An In atom (bonded to 6 O; 3.22 Å from the defect) at an O vacancy holding two H (charge +2; as one H on metal and a hydroxyl; the missing O was bonded to 2 In and 2 Ga; nearest metals Ga at 1.9 Å, In at 2.2 Å, In at 2.3 Å, Ga at 3.3 Å and Ga at 3.5 Å) in amorphous In-Ga oxide (In:Ga = 2:1) was studied in LAK on r²SCAN geometries (remark: such values missed their lab check, which had only other elements; a learned potential made the glass), where its ¹¹⁵In quadrupolar coupling constant C_Q equals 316 MHz.